Simulation summary

Task: estimate the r2SCAN+rVV10 result for ScHCl [R-3m].
Answer: ΔH$_{f}$ -1.6 eV per atom

Task: estimate the r2SCAN, averaged at 300 K result for Mg2Ga2O5 [C2/m].
Answer: mean hole effective mass m$_{h}$* 5.57 m₀